DFT results

crystal	symmetry	system	method	remark	lowest principal value of the force dipole tensor at defect charge q = 0 (positive when it dilates the crystal) [eV]	second-largest principal component of the elastic dipole tensor for charge state 0 (positive if the defect expands the lattice) [eV]	elastic dipole tensor, max. principal value (q = 0, > 0 for expansion) [eV]
HfO2	Pca21	Al on Hf's site next to Ta on Hf's site, in its lowest form at each charge	HSE06	not checked against measurements	-14.2	-11.6	-0.8